Simulation summary

With MACE-MPA-0 (machine-learned potential), we obtain for Hf5Ga2C3 (R-3m, #166) (remark: without LO-TO splitting) a top optical phonon of 558 cm-1. Calculations on Au5In (R32, #155) with rMS-RPBEl yield a volume of 17.7 Å³/atom. With r2SCAN+D4, we obtain for C12H14N4O6Zn (P-1, #2) (at a pressure of 0.5 GPa) (remark: doubtful) a hole mass (harmonic mean over directions) of 2.703 m_e. Calculations on V2MoTe6 (P-6m2) with PET-OMat-S (machine-learned potential) (remark: doubtful: it includes the strain energy of another functional's geometry) yield an energy of formation of -0.30 eV/atom. Calculations on NbCoNiAl (P4/nmm, #129) with SevenNet-l3i5 (machine-learned potential) yield a volume of 13.3 Å³/atom. Calculations on Pt4Mn3Fe (I4/mmm, #139) (using the Ni4Mn3Fe cell parameters) with r2SCAN (remark: doubtful: it relaxed to a cell whose proportions differ from the given one's by over 8%) yield a transverse speed of sound in a polycrystal of 2.275 km/s and an elastic Debye temperature of 332.9 K. Calculations on MgPtNiIn (F-43m, #216) (uniaxial strain ε = -1% along [111]) with PBEsol yield a volume of 15.3 Å³/atom. With PBEsol, we obtain for Hf2Cu2GeSiSb2 (P-4m2, #115) a bulk modulus of 116 GPa. Calculations on K2PdHg2Cl8 (C2/m) with HSE06 (remark: doubtful: it includes the strain energy of another functional's geometry) yield an energy of formation of -1.16 eV/atom. Calculations on Ca2Ag2GaSn3 (Cm, #8) (at a pressure of 0.5 GPa) with PBEsol yield a volume of 22.9 Å³/atom. Calculations on GdYO4 (Cm, #8) with PBEsol yield a mean distance from the Gd site to its 7 nearest neighbours of 2.351 Å. With SevenNet-l3i5 (machine-learned potential), we obtain for LaIrAl (P-62m, #189) a lowest optical phonon at the zone centre (negative if imaginary) of 60.12 cm⁻¹. Calculations on Nb2MoO8 (Cmm2, #35) (+3% biaxial strain parallel to (001), zero out-of-plane strain) with MGGAC (remark: doubtful) yield a mean electron mass of 2.48 m_e. With MS1, we obtain for Ti2TaMo (P4/mmm, #123) a density of states within about 0.2 eV of the Fermi level of 1.585 states/eV per atom and a mean Fermi velocity of 3.444 10⁵ m/s. Calculations on Sr3Pt (P6322, #182) with HSE06 (remark: doubtful: the average over energy may be far from the value at the Fermi level itself, and can even change the other way) yield a density of states within about 0.2 eV of the Fermi level of 0.480 states/eV per atom. With LDA, we obtain for In2Au4SbBi (Fmmm) (remark: doubtful) a density of states within about 0.2 eV of the Fermi level of 0.429 states/eV per atom. With PBEsol, we obtain for brownmillerite-type dicalcium aluminate (at a pressure of 8 GPa) a volume of 10.7 Å³/atom. With PBEsol+DMFT, we obtain for HfFeBC (P4/nmm, #129) (remark: not the ground state) a largest lasting moment of a d shell in the paramagnet of 0.783 μB, a largest instantaneous moment of a d shell of 1.869 μB and a mass enhancement of the quasiparticles of 2.021. With HSE06, we obtain for Ni12MgSi3 (P4/mmm) (remark: doubtful) a volume of 11.0 Å³/atom. Calculations on Pt5Au (Cmmm, #65) with LDA yield a density of states within about 0.2 eV of the Fermi level of 1.423 states/eV per atom. With HSE06+D3, we obtain for C16H10HgN4S4 (C2, #5) (-2.4% biaxial strain parallel to (001), zero out-of-plane strain) a computed band gap of 3.50 eV. With HSE06, we obtain for Ga2AlAs3 (Cmc21, #36) (ordering with Cmc21 symmetry, 44% of pairs unlike) a computed smallest direct gap of 1.742 eV and an energy relative to the Cmc21 order with 33% unlike pairs of 0.490 meV/atom. With r2SCAN, we obtain for bismuth dioxide (C2/c, #15) ((001) biaxial strain, ε = +2%) a computed smallest direct gap of 1.468 eV. When unstrained BiO2 (monoclinic, C2/c) is measured, the optical gap is 2.0 eV (powder, UV-Vis diffuse reflectance). With SevenNet-0 (machine-learned potential), we obtain for In7NP3As3 (R3m) an elastic constant C44 of 13.81 GPa, a Poisson's ratio (Hill average) of 0.337, a Vickers hardness (empirical estimate) of 2.821 GPa, a longitudinal speed of sound in a polycrystal of 3.834 km/s, a transverse speed of sound in a polycrystal of 1.900 km/s and an elastic Debye temperature of 214.3 K.